Computed values

| Formula | Space group | Case | Theory | Remark | Result |
|---|---|---|---|---|---|
| cubic yttrium sesquioxide | - | Al_Y–N_O, most stable geometry for each charge state | DFT-r2SCAN | the supercell may bias an open shell's anisotropy; not checked against measurements | min. slope of formation energy vs. (001) biaxial tensile strain across orientational variants of the defect, q = +2, EF = VBM -8 meV/%; maximum dE_f/dε over defect orientations for biaxial tensile strain in the (001) plane, q = +2, EF at the VBM 77 meV/%; minimum ∂E_form/∂ε over orientations, uniaxial tension along [110] with lateral relaxation, charge state +2, Fermi level at Ev -43 meV/%; max. dE_f/dε over orientations (uniaxial stress ∥ [110], tensile ε > 0, q = +2, EF = E_VBM) 105 meV/% |
| Ru(CH2CHCHCH2)(PhEt) adsorbed on Ru(0001) precovered with 7.5 NH per nm² | - | 1.59 nm² cell, PhEt: ethylbenzene | rev-vdW-DF2 | this method missed its lab check on clean surfaces; an adsorbate's ring lies on the surface, and has nearly left its metal; the layer has a lower arrangement that the search missed | binding energy to the surface (negative if bound) -1.59 eV |
| Ruddlesden-Popper-type Sr4Hf3O10 | - | epitaxial (001) film at 0% misfit strain, P21/c symmetry, axes referred to the undistorted Ruddlesden-Popper cell, a ≤ b | r²SCAN+rVV10 | this method missed its lab check; the Ruddlesden-Popper cell can't hold tilts that may lower it; r2SCAN+rVV10 missed a lab check of how strain shifts anatase's soft mode | soft phonon frequency for polarization along a 130 1/cm; soft-mode frequency (E ∥ b) 130 1/cm; soft-mode wavenumber along c 147 1/cm; relative contribution of the soft mode to the lattice dielectric constant along a 0.12; fraction of the b-axis ionic permittivity due to the soft mode 0.12; soft-mode fraction of the ionic dielectric constant along c 0.17 |
| a Si vacancy near the interface of Si3N4 on Si(001) | - | 3.8 Å into the Si from interface 1, at a site bonded to 4 Si | DFT-HSE06 | one site in one model; the defect moves or rebonds away from this site; includes a wider rearrangement of the stack; its rebonding leaves an atom further out short of a bond; not converged with the cell's size; this method missed its lab check | unrelaxed charge transition level (-1 → -2, initial-state geometry) with respect to the valence band top of Si 1.32 eV; E_relax after vertical transition (-1 → -2) 0.35 eV; unrelaxed charge transition level (-2 → -1, initial-state geometry) with respect to the valence band top of Si 0.76 eV; E_relax after vertical transition (-2 → -1) 0.22 eV; ΔQ between the relaxed geometries of charge states -1 and -2 2.7 amu^½ Å |
| reaction Ir(MeCp)(chd)* → Ir(MeCp)* + chd* on Ir(111) precovered with 5.6 NH per nm² | - | 1.61 nm² cell, chd: 1,3-cyclohexadiene | RPBE//rev-vdW-DF2 | the layer has a lower arrangement that the search missed; the search may have missed a lower arrangement of the layer; a lower path, on which other bonds change too, may exist; the clean surface's value is doubtful; DFT didn't follow the whole path; it binds differently on the clean surface | transition-state energy relative to that on the clean surface, both referenced to the gas phase 0.53 eV |
| niobium trialuminide | I4/mmm | point defect Ag_Nb | DFT-r2SCAN | not checked against measurements | defect formation energy of dissolved Ag, chemical potentials fixed by bulk Ag and bulk Nb 2.78 eV |
| the gas-phase oxidative addition W(CO)5 + GeH4 → WH(GeH3)(CO)5 | - | - | PBE0-D3(BJ)//ωB97X-D3(BJ) | the same calculation in ωB97M-V missed its lab check on transition metals' reaction enthalpies; a species has a lower, rearranged form | enthalpy change of the reaction at 298 K -64.2 kJ mol⁻¹ |
| reaction Zr(MeCp)2(CH3)* → Zr(MeCp)2* + CH3* on Al-terminated D023-ZrAl3(110) | - | - | optB88-vdW//rev-vdW-DF2 | this method puts whole depositions too far uphill | reaction energy for separately adsorbed reactants and products 0.02 eV |
| α-quartz silicon(IV) oxide | P3221 | N_O–Na_i, charge +1, spin 1/2, about C1 symmetry, nucleus: Si with 3 O at 1.60 to 1.61 Å and 1 N at 1.73 Å, 1.73 Å from the atom with the most spin | PBEsol on HSE06 geometries | - | spin-up minus spin-down electron count in the atom's Voronoi cell 0.005 electrons |
| monoclinic ZrO2 | P21/c | La on Zr's site next to a vacancy of O, charge 0, spin 1/2, on the O site with 3 Zr at a mean 2.09 Å, about C1 symmetry, nucleus: Zr with 7 O at 2.04 to 2.29 Å, 3.46 Å from the atom with the most spin | DFT-HSE06 | hardly checked against measurements for such a metal; much of the isotropic part may be the PAW potential's error; the isotropic part is numerically unsure by about 3 MHz; the orbital term is left out, and may be large; the isotropic part lacks core polarization | ⁹¹Zr Fermi contact term A_iso -8.24 MHz |
| amorphous CaMgSi2O6 | - | one He atom, at one cell's bottleneck, centred 1.92 Å from the nearest atom of the undisturbed glass, closest contact He to Ca 2.14 Å | r²SCAN on r²SCAN+rVV10 geometries | not checked against measurements; a learned potential made the glass; bonds of the glass change; what the saddle joins is unconfirmed; the barrier is only a lower bound for its path | energy barrier for permeation from the gas phase to the highest saddle point on the most favourable path through the glass 0.94 eV; migration barrier from the lowest-energy site to the highest saddle point on the most favorable path through the glass 0.81 eV |
| the reaction SiCl2F2* → SiClF2* + Cl* on Ni/Si-terminated NiSi(010) (axes b < a < c) | - | - | harmonic transition-state theory on optB88-vdW//rev-vdW-DF2 | the same calculation in rev-vdW-DF2 missed its lab check on barriers | log10 k_fwd (s⁻¹) at 200 °C 7.5; log10 k_fwd (s⁻¹) at 300 °C 8.3; log10 k_fwd (s⁻¹) at 400 °C 8.9; lg(k_rev/s⁻¹) at 300 °C, site-normalised, unit coverages -0.4; base-10 logarithm of the reactive sticking coefficient at 300 °C -4.5 |
| hexagonal lanthanum sesquioxide | - | Hf_La–Hf_La, most stable geometry for each charge state | DFT-HSE06 | not checked against measurements | formation energy relative to the unstrained crystal at -1.5% hydrostatic volume strain, defect charge 0 -51 meV; formation energy relative to the unstrained crystal at +1.5% hydrostatic volume strain, defect charge 0 15 meV; formation enthalpy change of the defect in charge state 0 with -2% equibiaxial strain in the (001) plane -448 meV; formation enthalpy change of the defect in charge state 0 with +2% equibiaxial strain in the (001) plane 262 meV; ΔE_form (-1% strain, uniaxial stress ∥ [100], q = 0, most stable orientation) -86 meV; ΔE_form (+1% strain, uniaxial stress ∥ [100], q = 0, most stable orientation) -67 meV |
| IrAl(110)/WC-type TaN(0001) CSL heterointerface (Ta-terminated TaN) with interstitial B | - | areal solute density 1/1.14 nm⁻², commensurate 9:16 surface cells, θ = 5.9°, ε(TaN) = -0.4%, -4.2% | RPBE | the same calculation in r2SCAN missed its lab check; an idealized interface, with no sites tried inside the TaN; the conductor would break within itself first | Rice-Wang ΔW_sep per solute, solute retained on the cleaved IrAl surface (< 0 embrittling) 0.12 eV |
| amorphous indium gallium zinc oxide with an atomic ratio of In:Ga:Zn = 5:1:3 | - | O atom (bonded to 2 In and 1 Ga; 3.21 Å from the defect) at an O vacancy (charge 0; the missing O was bonded to 2 In, 1 Ga and 1 Zn; nearest metals In at 1.7 Å, In at 1.9 Å, Zn at 2.6 Å, Ga at 3.2 Å and Ga at 3.3 Å) | DFT-r2SCAN | such values missed their lab check; a learned potential made the glass | oxygen-17 quadrupolar coupling C_Q -3.27 MHz; ηQ 0.47 |
| gas-phase protolysis MoO2(acac)2 + H2O2 → MoO2(acac)(OOH) + Hacac | - | Hacac: acetylacetone (enol), acac: acetylacetonate | PW6B95-D3(BJ)//ωB97X-D3(BJ) | the same calculation in ωB97M-V missed its lab check on transition metals' reaction enthalpies | enthalpy change of the reaction at 298 K 26.7 kJ mol⁻¹ |
| (La, P)-codoped t-HfO2 (P42/nmc) with dopants on 3.12% and 3.12% of cation sites, respectively | - | no applied stress, one SQS realization with cell contents Hf30LaPO64 | DFT-HSE06 | the same calculation in r2SCAN+rVV10 missed its lab check; the tetragonal cell is distorted, and is tetragonal only on average; linear only in small fields | mean static relative permittivity at constant strain 37.9; smallest principal value of εr^S (static) 21.3; middle principal static relative permittivity at fixed strain 40.1; highest principal component of the static clamped-strain permittivity 52.2 |
| intermediate in the gas-phase ligand-exchange reaction RuOF4 + AlI3 → RuOF3I + AlFI2 | - | total spin 0, having both the existing and the new bonds | ωB97X-D3(BJ) | - | scissile Ru–F bond distance 2.32 Å; bond order (Mayer) of the Ru–F bond broken on going from reactants to products 0.26; scissile Al–I bond distance 2.72 Å; bond order (Mayer) of the Al–I bond broken on going from reactants to products 0.48; Ru–I separation for the bond created by the reaction 2.63 Å; Ru–I Mayer BO (bond made in the reaction) 0.93 |
| pristine tungsten (110) substrate | - | surface W atom (bonded to 10 W, and to Ga of the adsorbate; level with the adsorbate-free surface's top heavy atom; one of 3 alike) beside the adsorbed product of the step GaMe3 → GaMe2* + Me*, surface coverage 0.88 nm⁻² | r²SCAN ΔSCF on r²SCAN+rVV10 geometries | its lab check passed, but had no case like this; the product may have lower forms | W 4f7/2 binding energy (referenced to the Fermi level, calibrated to one measured line) 31.14 eV; W 4f7/2 relative binding energy (substrate line set to zero) -0.25 eV; ΔBE_initial(W 4f7/2) vs. substrate peak -0.09 eV; final-state contribution to the W 4f7/2 core-level shift relative to the substrate peak -0.16 eV |
| InGaZnO4 (R3m) with Te on 11.1% of the In sites (1.4×10²¹ cm⁻³) | - | crystal with Ga and Zn in separate layers, periodic array of neutral dopants, at the undoped r2SCAN lattice, site symmetry m, no spin-orbit coupling | HSE06 on r²SCAN geometries | this method missed its lab check; another form is close in energy, and other methods may prefer it | Fermi level position with respect to the valence band edge (EF − Ev) 4.224 eV; absorption-edge blueshift 1.242 eV; optical (conductivity) effective mass of electrons 0.489 mₑ; unscreened free-carrier plasma energy 1.96 eV |
| SiCl2N(CH3)2* fragmentation step giving N(CH3)2* + SiCl2* on a CoSi2(110) slab with an Co/Si mixed termination | - | - | harmonic transition-state theory on optB88-vdW//rev-vdW-DF2 | the same calculation in rev-vdW-DF2 missed its lab check on barriers | log10 k_fwd (s⁻¹) at 200 °C 6.5; log10 k_fwd (s⁻¹) at 300 °C 7.7; log10 k_fwd (s⁻¹) at 400 °C 8.5; lg(k_rev/s⁻¹) at 300 °C, site-normalised, unit coverages 6.7 |
| amorphous indium gallium zinc oxide with an atomic ratio of In:Ga:Zn = 1:4:1 | - | O atom (bonded to 1 In and 2 Ga; 2.93 Å from the defect) at an O vacancy (charge 0; the missing O was bonded to 1 In, 2 Ga and 1 Zn; nearest metals Ga at 1.5 Å, Zn at 1.7 Å, Ga at 2.3 Å, In at 2.3 Å and Ga at 3.5 Å) | DFT-r2SCAN | not checked against measurements; a learned potential made the glass; with the core hole its sign may differ | initial-state O 1s core-level shift (CLS) from the mean O binding energy in the defect-free film 0.11 eV; initial-state O 1s core-level binding energy shift relative to the same atom in the defect-free structure 0.07 eV |
| amorphous indium gallium zinc oxide with an atomic ratio of In:Ga:Zn = 3:2:1 | - | O atom (bonded to 3 In and 1 Ga; 2.76 Å from the defect) at an O vacancy holding two H (charge 0; as two H on metals; the missing O was bonded to 1 In, 1 Ga and 1 Zn; nearest metals Ga at 1.8 Å, Zn at 1.9 Å, In at 2.2 Å, Ga at 3.2 Å and Ga at 3.5 Å) | HSE06 on r²SCAN geometries | such values missed their lab check; a learned potential made the glass | oxygen-17 quadrupolar coupling C_Q 2.07 MHz |
| a shorted capacitor of wurtzite Zn0.67Mg0.33O (0001) between Zr-ended ZrB2(0001) electrodes | - | 8 cation planes thick, ordered alloy with zigzag chains of the rarer cation, AlB2-type ZrB2 strained to fit the film, single domain | LDA on r²SCAN+rVV10 geometries | not checked against measurements; an interface reacted; sensitive to the k-mesh; carriers spilled into the film in r2SCAN+rVV10, so barriers and fields reflect a pinned band edge, not the interface | out-of-plane electric field Ez inside the film (negative if antiparallel to P) 4.1 MV/cm |
| near-interface Si dangling bond with three C back-bonds at nitrided SiO2 on polar-face 4H-SiC | - | 0.7 Å into the 4H-SiC from interface 1, the Si face, (0001), of 4H-SiC against nitrided SiO2, total charge 0, reaction: Si-H + HCl → Si-Cl + H2 | HSE06 + transition-state theory with a kT/h prefactor | one path at one site in one model; not checked against measurements | lg(kf/s⁻¹), ZPE-corrected, at 125 °C -0.8; lg(kf/s⁻¹), ZPE-corrected, at 400 °C 5.0 |
| polar o-phase (Pca21) Hf0.5Zr0.5O2 (101) film with 8 layers of metal ions and vacuum on both sides | - | polar axis along c, alternating Hf and Zr planes, 3 HF adsorbed per 37 Å² surface cell on each side | r²SCAN+rVV10 | not checked against measurements; it may have no barrier to the lower form; only metastable | interplanar spacing of cation planes 7 and 8, indexed from the surface the polarization points toward 1.835 Å |
| surface reaction Al(CH3)2Cl(a) → Al(CH3)2(a) + Cl(a) on the Al termination of θ-CuAl2(001) in the presence of preadsorbed I (6.8 atoms per nm²) | - | A = 1.46 nm² | optB88-vdW//rev-vdW-DF2 | the same calculation in rev-vdW-DF2 missed its lab check on clean surfaces' barriers; the saddle has no imaginary mode on a rigid slab; the surface itself rearranges; any barrier to entering the layer is left out | transition-state energy relative to the gas-phase reactant 0.01 eV |
| cobalt metal | Fm-3m | Cu_Co-O_i pair, supercell size: 108 sites | PBEsol on rescaled r²SCAN geometries | not checked against measurements; only an order of magnitude, with no vibrational entropy | common logarithm of the equilibrium pair formation constant at 100 °C (pairs over the product of unbound solutes, each normalised per host atom, at infinite dilution) 1.8; common logarithm of the equilibrium pair formation constant at 400 °C (pairs over the product of unbound solutes, each normalised per host atom, at infinite dilution) 1.4 |
| titanium diboride | P6/mmm | point defect Cr_i | PBEsol on r²SCAN geometries | not checked against measurements; may not be converged with the cell's size | solution energy of Cr relative to bulk Cr 9.26 eV |
| tungsten monocarbide | P-6m2 | diffusion of interstitial Ar, at the rate-limiting saddle point for three-dimensional migration, Ar adjacent to 5 W and 4 C, host C shifted off the lattice sites, while at equilibrium Ar replaces one C and pushes it out | DFT-r2SCAN | rough, from a coarse k-mesh | relaxation volume 19.6 Å^3 |
| MoI4(ads) on Al-precovered Mo(110) with an Al areal density of 14.3 × 10^14 cm⁻² | - | A = 1.12 nm² | optB88-vdW//rev-vdW-DF2 | the same calculation in rev-vdW-DF2 missed its lab check on clean surfaces | binding energy to the surface (negative if bound) -4.35 eV |
| vanadium aluminium carbide | P63/mmc | point defect Sn_C | optB86b-vdW on r²SCAN geometries | not checked against measurements | dissolution energy of Sn with bulk Sn and diamond as reference states 8.61 eV |